formula & space group & functional & result \\
\hline
orthorhombic Hf2Pb2CGe3 & Pmm2 & PBEsol & heat of formation 0.5 eV/atom \\
orthorhombic MgAgPdAu & Pmmm & HSE06 & calculated band gap 0.0 eV \\
cubic TiAuAl & F-43m & PBEsol & VRH shear modulus G 58.23 GPa; Young's modulus E in the Hill approximation 152.0 GPa; C11 185.3 GPa; C12 102.7 GPa; C44 73.30 GPa \\
PbZn3Se2Te2 & R3m & PBEsol & directionally averaged hole effective mass (harmonic mean) 0.374 m₀ \\